Computed values

formula	space group	functional	result
Sr2Pt2Ge	C2/c, #15	r2SCAN	Pt–Ge nearest-neighbor distance 2.58 Å; Sr–Pt nearest-neighbor distance 3.12 Å
C13H10CuN2O4	P21, #4	r2SCAN+rVV10	H–C nearest-neighbor distance 1.08 Å; C–O nearest-neighbor distance 1.25 Å; N–C nearest-neighbor distance 1.33 Å; shortest C–C distance 1.38 Å; Cu–O nearest-neighbor distance 1.96 Å
LaPt2Ga5	Immm, #71	r2SCAN	Pt–Ga nearest-neighbor distance 2.39 Å; La–Pt nearest-neighbor distance 3.32 Å
B2 CaTl	-	r2SCAN	Ca–Tl nearest-neighbor distance 3.34 Å
Eu3Pd2Sn2	Pbcm, #57	r2SCAN	Pd–Sn nearest-neighbor distance 2.72 Å; Eu–Pd nearest-neighbor distance 3.04 Å; Eu–Sn nearest-neighbor distance 3.25 Å
MnCmTeO6	C2/c, #15	r2SCAN+U	Te–O nearest-neighbor distance 1.89 Å; Mn–O nearest-neighbor distance 1.94 Å; dNN(Cm–O) 2.35 Å
Cm(NO3)(OH)2	P21, #4	r2SCAN+rVV10	H–O nearest-neighbor distance 0.97 Å; N–O nearest-neighbor distance 1.22 Å; dNN(Cm–O) 2.40 Å
Sr6MgZn	I4/mmm, #139	r2SCAN	Sr–Mg nearest-neighbor distance 3.51 Å; Sr–Zn nearest-neighbor distance 3.51 Å; shortest Sr–Sr distance 3.92 Å
Li2PbSiSe3S	Cm, #8	r2SCAN	Si–S nearest-neighbor distance 2.13 Å; Si–Se nearest-neighbor distance 2.27 Å; Li–S nearest-neighbor distance 2.46 Å; Pb–S nearest-neighbor distance 2.93 Å
Rb2Pb4O7	P-1	r2SCAN	Pb–O nearest-neighbor distance 2.15 Å; Rb–O nearest-neighbor distance 2.82 Å
PrRh3B2	P6/mmm	r2SCAN	Rh–B nearest-neighbor distance 2.22 Å; shortest Pr–Pr distance 3.12 Å
La2IrZn3Ge4	P-4m2, #115	r2SCAN	Zn–Ge nearest-neighbor distance 2.48 Å; Ir–Ge nearest-neighbor distance 2.53 Å; La–Ge nearest-neighbor distance 3.31 Å